Calculated properties

Task: estimate the r2SCAN+rVV10 result for rhombohedral BiSn2Sb (R-3m).
Answer: nearest neighbours (Sn–Sb) 3.06 Å and nearest neighbours (Sn–Bi) 3.13 Å